Simulation summary

Calculations on ZrNb2Si2C5 [R3m] with LDA yield a near-Fermi-level density of states (DOS, window half-width ≈ 0.2 eV) of 0.389 states/eV per atom.
Calculations on BaAg2Ga2 [I4/mmm] with HSE06 yield an E_f of -0.31 eV per atom.
Calculations on Co2PbGe2 [P-3m1] with SevenNet-l3i5 (machine-learned potential) yield a lowest ω_opt(Γ) (< 0 if imaginary) of -89.83 cm^-1.
With r²SCAN, we obtain for WNiCuAl [F-43m] a near-Fermi-level density of states (DOS, window half-width ≈ 0.2 eV) of 0.943 states/eV per atom, a ⟨v_F⟩ of 2.803 10⁵ m/s, a Voigt–Reuss–Hill shear modulus of 41.90 GPa, an E_Hill of 117.9 GPa, a c11 of 225.6 GPa and a c12 of 204.1 GPa.
With MS-B86bl, we obtain for YZr2N3 [I4/mmm] ((001) plane strained biaxially by -1%) a near-Fermi-level density of states (DOS, window half-width ≈ 0.2 eV) of 0.255 states/eV per atom, an E_strained − E_unstrained of 4.635 meV atom⁻¹ and a mean biaxial stress (tension positive) of -5.398 GPa.
With r²SCAN, we obtain for Mg2Y3Zn [P-3m1] a calculated density of 4.071 g/cm^3, an average nearest-neighbor distance of 3.191 angstrom, an a-axis length of 5.261 angstrom, a cell parameter along the c axis of 6.477 angstrom and an average Zn-site bond length (8 nearest neighbors) of 3.204 angstrom.
Calculations on CaMg7 [P-6m2] with HSE06 (remark: doubtful: it includes the strain energy of another functional's geometry) yield a mixing enthalpy (reference states: Mg and Ca, both in space group P63/mmc) of 13.73 meV atom⁻¹.
Calculations on MgGa2GeN4 [Pmm2] with PBEsol yield an atomic volume of 11.6 A^3/atom.
Calculations on ordered Cs0.5Rb0.5MgP [P4mm] with HSE06 yield a calculated energy band gap of 2.25 eV.
With HSE06, we obtain for ordered SrZr0.5Ti0.5O3 [Pm] (remark: doubtful: it includes the strain energy of another functional's geometry) an enthalpy of mixing ΔH_mix from the P21/m end members SrTiO3 and SrZrO3 of 8.557 meV atom⁻¹.
With PBEsol+DMFT, we obtain for Y3CoAl3Sn2 [P-62m] a calculated energy band gap of 0.00 eV.
Calculations on PdAl2 [Fm-3m] ((001) plane strained biaxially by +3.6%) with PBEsol yield a lowest ω_opt(Γ) (< 0 if imaginary) of 222.6 cm^-1.
With r²SCAN, we obtain for InAlAsSb [Pmm2] (-3.6% biaxial strain in the (100) plane) a distance from As to its farthest first-shell neighbor of 2.609 angstrom and a (100) out-of-plane strain of 2.647 %.
With HSE06, we obtain for In4NAs3 [R3m] ((0001) plane strained biaxially by -2.4%) an atomic volume of 24.2 A^3/atom.
With rVV10, we obtain for AuTlBr4 [C2/m] ((010) plane strained biaxially by -1.5%) (remark: without LO-TO splitting) a highest optical phonon frequency at Γ of 223 cm^-1.
With HISS, we obtain for RuSn2 [I4/mcm] ((110) plane strained biaxially by -1%) a calculated energy band gap of 0.00 eV.
With PBE0, we obtain for Cd3Ga3Sb3SeS2 [Cm] a calculated E_g (direct) of 1.553 eV.
With PBEsol, we obtain for BaNiF6 [R-3m] (-1% uniaxial strain along [1-100]) an E_strained − E_unstrained of 0.278 meV atom⁻¹ and a σ (uniaxial, tension positive) of -0.691 GPa.
Calculations on α-SnO [P4/nmm] (-1% uniaxial strain along [110]) with r²SCAN+D3(BJ) yield an average lateral strain of 0.175 %.
With PBEsol, we obtain for Ca3VO4 [P2/c] (remark: without LO-TO splitting) a highest optical phonon frequency at Γ of 496 cm^-1.
Calculations on Nb3RuCN3 [Pm] with r²SCAN yield an average Nb-site bond length (6 nearest neighbors) of 2.221 angstrom.
Calculations on ordered PtSe1.5Te0.5 [P3m1] (-1% axial strain in the [1-100] direction) with optPBE-vdW yield an atomic volume of 23.0 A^3/atom.
With PBEsol+DMFT, we obtain for Nb2CrCN2 [Pm] a largest long-lived d-shell local moment in the paramagnetic state of 0.330 μB, a max. instantaneous d moment of 1.965 μB and a mass enhancement factor of 1.258.
Calculations on aluminum nitride (+3.38% [0001]/[11-20] shear strain) with HSE06+BSE yield an index of refraction at 589 nm (excitons included) of 2.212. Experiment gives unstrained AlN (P63mc) a refractive index of 2.11 (at 1550 nm, 300 K).